When Al3P2As (P-4m2) is calculated with PBEsol (remark: doubtful), the CBM effective mass is 0.33 m₀. We ran HSE06 on MgTiRhIn (F-43m) and found that its CBM effective mass is 0.97 m₀. When InAl3P2SbAs (Cm) is calculated with AM05, the CBM effective mass is 0.23 m₀. When CaZn2As2 (P-3m1) (-3% biaxial strain parallel to (0001), zero out-of-plane strain) is calculated with LDA, the CBM effective mass is 0.29 m₀. We ran PBEsol on RbLi2BiBr6 (R-3) and found that its CBM effective mass is 0.71 m₀. When Mg3Cd2HgSe6 (P3m1) is calculated with PBEsol, the CBM effective mass is 0.09 m₀. When CaZnSSe (Pmm2) is calculated with PBEsol, the CBM effective mass is 0.22 m₀. We ran r2SCAN on CsLiTeBr6 (P312) and found that its CBM effective mass is 2.09 m₀.